DFT results

## HfTiNS in R3m
r2SCAN+rVV10 results
product of resistivity and electron mean free path in the ab plane: 9.894 10⁻¹⁶ Ω m²
ρλ figure of merit for c-axis transport: 8.276 10⁻¹⁶ Ω m²